polar orthorhombic (Pca21) HfO2 with Sm on 12.5% of the cation sites and compensating vacancies on 3.12% of the O sites, stress-free, one quasi-random Hf28Sm4O62 cell by r²SCAN+rVV10 => mass per unit volume 9.996 g/cc, effective phonon frequency of the polar modes 287 cm⁻¹